| crystal | space group | case | theory | remark | result |
|---|---|---|---|---|---|
| Hf3RhCo2Al3 | No. 189 | - | r2SCAN meta-GGA | - | electronic density of states near the Fermi level (within about 0.2 eV) 0.602 states/eV per atom |
| La2Pd6Al | No. 164 | (10-10) facet, 19.8 Å film | GGA-PBEsol | - | electronic density of states near the Fermi level (within about 0.2 eV) 0.350 states/eV per atom |
| Sc2TiB6 | No. 191 | (10-10) facet, 18.5 Å film | GGA-PBEsol | - | electronic density of states near the Fermi level (within about 0.2 eV) 0.313 states/eV per atom |
| Mg2Au4CuSn | No. 166 | (10-10) facet, 6.6 Å film | HSE06 hybrid DFT | doubtful | electronic density of states near the Fermi level (within about 0.2 eV) 0.286 states/eV per atom |
| CoNi3Cu2 | No. 156 | (11-20) facet, 7.4 Å film | HISS | - | electronic density of states near the Fermi level (within about 0.2 eV) 0.232 states/eV per atom; near-E_F spin polarization 11.10 %; max. atomic spin moment m_s 2.420 Bohr magnetons |
| Mn3Ni | No. 194 | (0001) facet, 7.8 Å film | DFT-LDA | - | electronic density of states near the Fermi level (within about 0.2 eV) 0.932 states/eV per atom |
| ScRhCuAl | No. 216 | (110) facet, 10.9 Å film | GGA-PBEsol | - | electronic density of states near the Fermi level (within about 0.2 eV) 0.606 states/eV per atom |
| fluorite-type nickel disilicide | - | (311) facet, 9.8 Å film | r2SCAN meta-GGA | - | electronic density of states near the Fermi level (within about 0.2 eV) 0.259 states/eV per atom |
| Sc3Ru2Ga | No. 123 | (101) facet, 12.2 Å film | GGA-PBEsol | - | electronic density of states near the Fermi level (within about 0.2 eV) 0.612 states/eV per atom |
| Zr4CuC2N | R-3m | (11-20) surface, 6.6 Å film | DFT-LDA | - | electronic density of states near the Fermi level (within about 0.2 eV) 0.531 states/eV per atom |
| Ti2NbAl3 | No. 65 | (100) facet, 9.9 Å film | optB86b-vdW | - | electronic density of states near the Fermi level (within about 0.2 eV) 0.806 states/eV per atom |
| Nb6VPd | No. 139 | (100) facet, 11.4 Å film | optB88-vdW | - | electronic density of states near the Fermi level (within about 0.2 eV) 1.145 states/eV per atom |
| PtNiSb4 | No. 10 | (110) facet, 9.5 Å film | r²SCAN-L | - | electronic density of states near the Fermi level (within about 0.2 eV) 0.347 states/eV per atom |
| Nb4B2SnAs | P-6m2 | (11-20) surface, 6.6 Å film | SOGGA | - | electronic density of states near the Fermi level (within about 0.2 eV) 0.628 states/eV per atom |
| ZrRuFeSn | No. 216 | (110) facet, 8.9 Å film | GGA-PBEsol | - | electronic density of states near the Fermi level (within about 0.2 eV) 0.822 states/eV per atom; near-E_F spin polarization -54.51 %; max. atomic spin moment m_s 1.766 Bohr magnetons |
| Sr2N2Cl | No. 15 | - | vdW-DF3-opt2 | - | electronic density of states near the Fermi level (within about 0.2 eV) 0.446 states/eV per atom |